DFT results

V2Ru3Ir3 (space group R-3m), +5.4% shear strain between [0001] and [11-20]; SOGGA; density of states within about 0.2 eV of the Fermi level: 0.753 states/eV per atom; energy relative to the unstrained cell: 21.05 meV/atom; shear stress: 9.358 GPa
cubic PbLi2Si (space group F-43m, #216); GGA-PBEsol; density of states within about 0.2 eV of the Fermi level: 0.350 states/eV per atom; mean Fermi velocity: 5.966 10⁵ m/s
WP (space group I41md); GGA-PBEsol; density of states within about 0.2 eV of the Fermi level: 0.529 states/eV per atom; mean Fermi velocity: 4.828 10⁵ m/s
rhombohedral WTa3B3 (space group R3m, #160), +2.25% uniaxial strain parallel to [0001]; MS1; density of states within about 0.2 eV of the Fermi level: 0.413 states/eV per atom
orthorhombic La3PbTe4 (space group Cmmm, #65); GGA-PBEsol; density of states within about 0.2 eV of the Fermi level: 0.693 states/eV per atom
orthorhombic NiPd4Co3 (space group Pmm2, #25), -0.5% uniaxial strain parallel to [010]; r²SCAN; density of states within about 0.2 eV of the Fermi level: 0.866 states/eV per atom; spin polarisation near the Fermi level: -71.54 %; largest spin moment on one atom: 2.166 μB
VAu (space group P4/mmm); r²SCAN; density of states within about 0.2 eV of the Fermi level: 1.233 states/eV per atom; mean Fermi velocity: 3.457 10⁵ m/s
tetragonal AgCo2 (space group I4/mmm, #139); HSE; density of states within about 0.2 eV of the Fermi level: 0.355 states/eV per atom; spin polarisation near the Fermi level: -41.89 %; largest spin moment on one atom: 2.026 μB
tetragonal ordered Sr0.2Ca0.8Ag (space group P4/mmm, #123), ε_biax = -1% in the (001) plane; GGA-PBEsol; density of states within about 0.2 eV of the Fermi level: 0.697 states/eV per atom; energy relative to the unstrained cell: 1.274 meV/atom; mean in-plane stress, positive in tension: -0.770 GPa
rhombohedral Ti2Se3 (space group R-3m, #166); vdW-DF3-opt1; density of states within about 0.2 eV of the Fermi level: 0.866 states/eV per atom
Pt2Sn5 (space group R-3m); BEEF-vdW; density of states within about 0.2 eV of the Fermi level: 0.400 states/eV per atom
Mg2HfZrRh2Ga2 (space group P-4m2); r²SCAN; density of states within about 0.2 eV of the Fermi level: 0.501 states/eV per atom